r²SCAN predicts that an In atom (bonded to 5 O; 3.80 Å from the defect) at an O vacancy (charge 0; the missing O was bonded to 2 In, 1 Ga and 1 Zn; nearest metals Ga at 1.6 Å, Zn at 1.7 Å, In at 2.5 Å, In at 3.2 Å and Ga at 3.8 Å) in low-density amorphous structure of InGaZnO4 at 5.24 grams per cubic centimetre (remark: not checked against measurements; a learned potential made the glass; with the core hole its sign may differ) has an initial-state In 1s binding-energy shift (relative to its element's mean in the defect-free film) of -0.67 eV and an initial-state In 1s binding-energy shift (relative to the same atom without the defect) of -0.07 eV.